First-principles data

hybrid DFT (HSE06) run on Te (space group P3121), (0001) surface, 9.9 Å film finished: computed E_gap = 0.00 eV [lab value: bulk Te (P3121): band gap = 0.33 eV (298 K)]